Computed values

We ran r²SCAN on the (001) surface of Ni4B3 [Pnma] (no spin) and found that its surface energy σ is 2.48 J m⁻².
We ran r2SCAN+rVV10 on the (010) surface of Sr3As4 [Fdd2] and found that its surface energy σ is 0.68 J m⁻².
When the (0001) surface of Hf6Pb3C4 [P63/mmc] is calculated with GGA-PBEsol, the surface energy σ is 0.23 J m⁻².
When Ni2Al3Si(0001) [#164] (ISPIN = 1) is calculated with r²SCAN, the surface energy σ is 0.15 J m⁻².
When the (113) surface of Y2Si3 [Amm2] is calculated with r2SCAN+rVV10, the surface energy σ is 1.14 J m⁻².
We ran GGA-PBEsol on the (2-1-13) surface of Li6WO6 [R-3] and found that its surface energy σ is 0.70 J m⁻².
When Hf2AlN MAX phase(10-10) [#194] is calculated with r2SCAN+rVV10, the surface energy σ is 1.99 J m⁻².
When the (10-11) surface of Zr2VAl3 [R-3m] is calculated with GGA-PBEsol, the surface energy σ is 1.97 J m⁻².
We ran r²SCAN on the (021) surface of TaFeSi2 [Pbam] and found that its surface energy σ is 2.05 J m⁻².
We ran r²SCAN on Na2CuSbSe4(301) [#82] (remark: perhaps lowered by a distortion) and found that its surface energy σ is 0.25 J m⁻².
When Ti3AlB4(0001) [#194] is calculated with r²SCAN, the surface energy σ is 2.19 J m⁻².
We ran DFT-LDA on Na3SbS4(010) [#5] and found that its surface energy σ is 0.30 J m⁻².